First-principles data

otherwise H-covered Si(111), reaction Si2H6(g) → Si2H5* + H* (dissociative adsorption) at two neighbouring top atoms (bare Si and bare Si), 1.15 nm² cell | transition-state theory on HSE06-D3(BJ)//r²SCAN+rVV10 (remark: r2SCAN+rVV10 missed its lab check on barriers; the saddle may be that of another motion) | log10(k/s⁻¹) from the adsorbed state at 800 °C: 11.6 | log10(k/s⁻¹) from the adsorbed state at 1000 °C: 11.7